First-principles data

KCu2TaSe4 (Ama2), -1% biaxial strain in the (010) plane by PET-MAD-S 1.6 (machine-learned potential) -> energy relative to the unstrained cell 0.765 meV/atom, mean in-plane stress, positive in tension -0.495 GPa
rhombohedral Sb, pressure: 8 GPa by DFT (r2SCAN) -> mean Fermi velocity 7.110 10⁵ m/s
CdS3Zn2 (#156), constrained to the CdZn2Se3 lattice by DFT (LDA) -> computed smallest direct gap 1.008 eV
Ag2CoCu (#187) by DFT (PBE) -> mean Fermi velocity 4.517 10⁵ m/s, spin polarisation near the Fermi level -54.12 %, largest spin moment on one atom 1.815 μB